Computed values

When a V$_{Ga}^{0}$ center (site 2 of 3) in MgY$_{4}$Ga$_{3}$ (P4/mmm, #123) (32-atom supercell) is calculated with DFT (LDA), the density of states within about 0.4 eV of the Fermi level is 0.727 states/eV per atom. We ran r2SCAN+rVV10 on TaMoRh$_{3}$Co$_{3}$ (P-6m2, #187) and found that its density of states within about 0.4 eV of the Fermi level is 0.668 states/eV per atom, its spin polarisation near the Fermi level is -24.92 % and its largest spin moment on one atom is 1.322 μB. When a V$_{Ni}^{0}$ center in Ni$_{2}$Se$_{3}$ (R-3c, #167) (30-atom supercell) is calculated with vdW-DF-cx, the density of states within about 0.4 eV of the Fermi level is 0.632 states/eV per atom. When a W$_{Nb}^{0}$ center in Nb$_{2}$W$_{3}$Mo$_{2}$ (R-3m, #166) (28-atom supercell) is calculated with rev-vdW-DF2, the density of states within about 0.4 eV of the Fermi level is 0.466 states/eV per atom. When a V$_{Hf}^{0}$ center (17-fold site) in Hf$_{3}$Cu$_{6}$Ga$_{5}$ (C2/m, #12) (28-atom supercell) is calculated with DFT-HSE06, the density of states within about 0.4 eV of the Fermi level is 0.343 states/eV per atom. When a V$_{Ni}^{0}$ center (next to 6 Fe, 4 Ni and 2 Si) in Fe$_{5}$Ni$_{6}$Si (C2/m, #12) (24-atom supercell) is calculated with BEEF-vdW, the density of states within about 0.4 eV of the Fermi level is 0.814 states/eV per atom, the spin polarisation near the Fermi level is -42.91 %, the net spin moment of the cell is 30.64 μB and the largest spin moment on one atom is 2.580 μB. When a Zn$_{Rh}^{0}$ center (next to 2 Ir, 8 Rh and 2 Zn) in IrRh$_{6}$Zn (P4/mmm, #123) (32-atom supercell) is calculated with PBEsol+SOC, the density of states within about 0.4 eV of the Fermi level is 1.078 states/eV per atom. When a V$_{Ga}^{0}$ center in CaPd$_{4}$Ga$_{2}$Al (R-3m, #166) (32-atom supercell) is calculated with r2SCAN-L (remark: doubtful), the density of states within about 0.4 eV of the Fermi level is 0.415 states/eV per atom. When a Sb$_{Te}$ center (next to 1 Pt and 2 V) in a sheet of PtV$_{2}$Te$_{6}$ (substituted fraction x = 1/18) is calculated with DFT-PBEsol, the density of states within about 0.4 eV of the Fermi level is 0.654 states/eV per atom, the spin polarisation near the Fermi level is -9.49 % and the largest spin moment on one atom is 1.054 μB. When a neutral Au vacancy (site 2 of 2) in TaAu4 (C2/m) (30-atom cell) is calculated with DFT-HSE06, the density of states within about 0.4 eV of the Fermi level is 0.500 states/eV per atom. When Ti$_{2}$PdAl$_{8}$ (P4/mmm, #123) is calculated with HISS, the density of states within about 0.4 eV of the Fermi level is 0.346 states/eV per atom. When ordered Mg$_{0.25}$Zn$_{0.75}$Cu (P4/mmm, #123) is calculated with DFT-HSE06, the density of states within about 0.4 eV of the Fermi level is 0.219 states/eV per atom. We ran DFT-PBEsol on Pd$_{2}$Sn (P-62m, #189) and found that its density of states within about 0.4 eV of the Fermi level is 0.314 states/eV per atom. We ran BEEF-vdW on a Pb$_{Ge}$ center (next to 6 Fe and 3 Mn) in MnFeGe (P31m, #157) (substituted fraction x = 1/9) and found that its density of states within about 0.4 eV of the Fermi level is 0.703 states/eV per atom, its spin polarisation near the Fermi level is -41.82 % and its largest spin moment on one atom is 3.125 μB. When a Pd$_{Ru}$ center (next to 1 Hf and 7 Sc) in Sc$_{2}$HfRu$_{3}$ (P-3m1, #164) (substituted fraction x = 1/18) is calculated with DFT-HSE06, the density of states within about 0.4 eV of the Fermi level is 0.397 states/eV per atom. We ran DFT-PBEsol on Sc$_{3}$Bi$_{2}$Te (C2/c, #15) and found that its density of states within about 0.4 eV of the Fermi level is 0.483 states/eV per atom. When a Ca$_{Sr}$ center (3-fold site) in Sr$_{5}$Bi$_{3}$ (P6$_{3}$/mcm, #193) (substituted fraction x = 1/20) is calculated with DFT-PBEsol, the density of states within about 0.4 eV of the Fermi level is 0.323 states/eV per atom. When a Ge$_{Si}$ center in WRu$_{3}$Si$_{2}$ (P4/mmm, #123) (Ge doping level: 5.56%) is calculated with r2SCAN+SOC (remark: doubtful), the density of states within about 0.4 eV of the Fermi level is 0.391 states/eV per atom. We ran DFT-r2SCAN on a Ge$_{In}$ center in In$_{2}$AlTe$_{4}$ (I-42m, #121) (substituted fraction x = 1/8) (remark: doubtful: it relaxed to a cell whose proportions differ from the given one's by over 8%) and found that its density of states within about 0.4 eV of the Fermi level is 0.265 states/eV per atom. When Ru$_{7}$CoAl$_{8}$ (Cmmm, #65) is calculated with vdW-DF-C09, the density of states within about 0.4 eV of the Fermi level is 0.749 states/eV per atom. When a Ta$_{Zr}^{0}$ center in a sheet of Zr$_{2}$TaSe$_{6}$ (36-atom supercell) is calculated with r2SCAN+SOC, the density of states within about 0.4 eV of the Fermi level is 0.392 states/eV per atom. When a Pt$_{As}^{0}$ center in CaPtAs (P-6m2, #187) (24-atom supercell) is calculated with DFT-HSE06, the density of states within about 0.4 eV of the Fermi level is 0.325 states/eV per atom. When LaPtSi$_{2}$ (Cmcm, #63) is calculated with BEEF-vdW, the density of states within about 0.4 eV of the Fermi level is 0.379 states/eV per atom. When a V$_{Nb}^{0}$ center in NbMoN (P3m1, #156) (27-atom supercell) is calculated with MS-PBEl, the density of states within about 0.4 eV of the Fermi level is 0.482 states/eV per atom. When Hf2ZrTiN4 (P4/mmm) is calculated with HSE12s, the density of states within about 0.4 eV of the Fermi level is 0.310 states/eV per atom. We ran DFT-r2SCAN on a tin-for-cobalt substitution in AuCoNNi2 (P4/mmm, No. 123) (1 of 6 replaced) and found that its density of states within about 0.4 eV of the Fermi level is 0.640 states/eV per atom, its spin polarisation near the Fermi level is -33.63 %, its net spin moment of the cell is 9.292 μB and its largest spin moment on one atom is 1.770 μB. When Pt$_{2}$PdNi$_{6}$ (P4$_{2}$/mnm, #136) is calculated with optPBE-vdW, the density of states within about 0.4 eV of the Fermi level is 1.468 states/eV per atom, the spin polarisation near the Fermi level is -50.35 % and the largest spin moment on one atom is 0.699 μB. We ran DFT-r2SCAN on a Li$_{Mg}$ center in Sr$_{4}$Mg$_{3}$ (Cmmm, #65) (substituted fraction x = 1/12) and found that its density of states within about 0.4 eV of the Fermi level is 1.022 states/eV per atom. When a Cl$_{Se}$ center (next to 3 Cu and 1 Si) in Cu$_{2}$SiSe$_{3}$ (Imm2, #44) (substituted fraction x = 1/15) is calculated with DFT-r2SCAN, the density of states within about 0.4 eV of the Fermi level is 0.110 states/eV per atom. We ran WC on a Mn$_{Fe}$ center (site 3 of 3) in Fe$_{6}$CoPt (P4/mmm, #123) (Mn doping level: 16.7%) and found that its density of states within about 0.4 eV of the Fermi level is 0.934 states/eV per atom, its spin polarisation near the Fermi level is -8.21 %, its net spin moment of the cell is 18.03 μB and its largest spin moment on one atom is 2.688 μB. We ran SG4 on MgTi$_{3}$C (Pm-3m, #221) and found that its density of states within about 0.4 eV of the Fermi level is 0.657 states/eV per atom. When NbWS$_{4}$ (R3m, #160) is calculated with optB88-vdW, the density of states within about 0.4 eV of the Fermi level is 0.367 states/eV per atom.